- trigonal HfN3NbZr [#156]: PBEsol lattice constant a 3.160 Å, lattice constant c 7.762 Å, density 10.01 g/cm³, mean distance to the nearest neighbour 2.220 Å, shortest distance from N to its first shell of neighbours 2.206 Å, longest distance from N to its first shell of neighbours 2.287 Å